DFT results

orthorhombic RuB2, (001)-plane biaxial strain: +1.6% by r2SCAN => longest distance from Ru to its first shell of neighbours 2.270 Å, strain normal to the (001) plane -0.627 %
orthorhombic WV2RuO10 in No. 31, (001)-plane biaxial strain: +1% by r2SCAN => longest distance from Ru to its first shell of neighbours 1.836 Å, strain normal to the (001) plane -1.233 %
orthorhombic perovskite RuSrO3 by r2SCAN => longest distance from Ru to its first shell of neighbours 1.990 Å
orthorhombic Ru2Cl3Br3 in No. 38, under uniaxial strain of +1% in the [100] direction by rev-vdW-DF2 => longest distance from Ru to its first shell of neighbours 2.489 Å, mean transverse strain -0.216 %